Q: What does rev-vdW-DF2 give for a nanosheet of Ga2TeS in R3m (1 ML) (remark: doubtful)?
A: The electron affinity (EA) is 4.8 eV.